Computed values

YMoO3(001) surface (Pnma), 10.4 Å slab
functional: LDA
remark: not the ground state
calculated band gap: 0.00 eV